Calculated properties

Within binary-encounter-Bethe (BEB) theory on G0W0 levels//ωB97X-D3(BJ), gaseous NbMe3 (name: trimethylniobium) (remark: not checked against measurements) is found to have a peak electron-impact TICS of 17.0 Å² and a peak position of the electron-impact ionization cross section of 66 eV.